## a free-standing (100) film of 6 cation layers cut from antipolar orthorhombic (Pbca) HfO2, indexed on a 10.0 × 5.2 × 5.0 Å cell, with 1 × (O replaced by 2 F) on each face per 26 Å² cell
r²SCAN+rVV10 results
remark: not checked against measurements
⟨q_Bader⟩ of cations in cation layer 1 (surface layer = 1, average of both faces): 2.65 e
⟨q_Bader⟩ of cations in cation layer 2 (surface layer = 1, average of both faces): 2.66 e
⟨q_Bader⟩ of cations in cation layer 3 (surface layer = 1, average of both faces): 2.66 e